DFT results

K2GeBr4 (I4/mmm, tetragonal) by DFT-PBEsol -> hole mass (harmonic mean over directions) 0.133 m_e, shear modulus (Hill average) 7.93 GPa, Young's modulus (Hill average) 20.93 GPa, elastic constant C11 46.31 GPa, elastic constant C12 4.52 GPa
WSnO5 (C2, monoclinic), +2% uniaxial strain parallel to [010] by DFT-PBEsol -> hole mass (harmonic mean over directions) 2.996 m_e, energy relative to the unstrained cell 1.787 meV/atom, uniaxial stress, positive in tension 2.660 GPa
PbCd2ZnSe4 (Cm) by DFT-r2SCAN -> hole mass (harmonic mean over directions) 0.476 m_e
rock-salt CsF (Fm-3m) by SCAN -> hole mass (harmonic mean over directions) 1.962 m_e
Sn2Ge3STe4 (C2/m, monoclinic) by DFT-r2SCAN (remark: doubtful: the gap is so narrow that the bands may be inverted) -> hole mass (harmonic mean over directions) 0.028 m_e
ordered CdS0.6Te0.4 (Imm2, orthorhombic) by DFT-r2SCAN -> hole mass (harmonic mean over directions) 0.455 m_e
Pt2ZrS4Te2 (C2/m, monoclinic) by r²SCAN+D3(BJ) (remark: doubtful: the gap is so narrow that the bands may be inverted) -> hole mass (harmonic mean over directions) 0.267 m_e
CaIn2CdCl6 (R3) by DFT-r2SCAN -> hole mass (harmonic mean over directions) 2.434 m_e
MgSn5O6 (P4mm), +1% biaxial strain in the (001) plane by r²SCAN+D3(BJ) -> hole mass (harmonic mean over directions) 1.441 m_e, energy relative to the unstrained cell 1.843 meV/atom, mean in-plane stress, positive in tension 1.858 GPa
Au3NO3Se (R3c, rhombohedral) by PBEsol+D3(BJ) -> hole mass (harmonic mean over directions) 0.996 m_e
Sn2CaPbO6 (P4/mmm, tetragonal) by PBEsol+D3 (remark: doubtful) -> hole mass (harmonic mean over directions) 1.411 m_e
Cd3SbBr3 (Pm) by DFT-r2SCAN -> hole mass (harmonic mean over directions) 0.248 m_e, shear modulus (Hill average) 5.61 GPa, Young's modulus (Hill average) 14.53 GPa, Poisson's ratio (Hill average) 0.296, longitudinal speed of sound in a polycrystal 2.062 km/s
C12H8AgN5O3 (C2, monoclinic), pressure: 4 GPa by HISS (remark: doubtful) -> hole mass (harmonic mean over directions) 4.205 m_e
LiYBaTe3 (P2_1/m, monoclinic) by DFT (LDA) -> hole mass (harmonic mean over directions) 0.603 m_e
SnAu2SrSe4 (I222, orthorhombic) by DFT-r2SCAN -> hole mass (harmonic mean over directions) 0.701 m_e
Sn3ZrSSe7 (P3m1, trigonal) by MVS -> hole mass (harmonic mean over directions) 0.337 m_e
TlH2N (P2_1/m, monoclinic), +1.5% isotropic strain within the (001) plane by vdW-DF2 (remark: doubtful: a label or description may not fit the structure that was computed) -> hole mass (harmonic mean over directions) 0.794 m_e
NbLaMg2O6 (C2/m, monoclinic) by DFT-r2SCAN (remark: doubtful) -> hole mass (harmonic mean over directions) 1.723 m_e
C18H4F4N4S4 (P-1, triclinic), pressure: 1.5 GPa by r²SCAN+rVV10 -> hole mass (harmonic mean over directions) 1.395 m_e
TiGa4O8 (C2/m, monoclinic) by DFT-r2SCAN -> hole mass (harmonic mean over directions) 3.166 m_e
MgLa2ZrO6 (R-3), +0.5% biaxial strain in the (0001) plane by DFT-PBEsol -> hole mass (harmonic mean over directions) 1.105 m_e, median energy of the optical transitions 8.034 eV, energy relative to the unstrained cell 0.593 meV/atom, mean in-plane stress, positive in tension 1.723 GPa
C6H6N2O4S (Cc) by GLLB-SC (remark: doubtful) -> hole mass (harmonic mean over directions) 3.215 m_e
HgB2C8N8 (P-3m1, trigonal), pressure: 1.5 GPa by rev-vdW-DF2 (remark: doubtful) -> hole mass (harmonic mean over directions) 3.935 m_e
C4H8N10O8 (P-1, triclinic) by rVV10 (remark: doubtful) -> hole mass (harmonic mean over directions) 5.143 m_e